DFT results

r2SCAN+U gives Cr2P2O7 (space group C2/m, monoclinic) a largest spin moment within a sphere of 3.12 μB.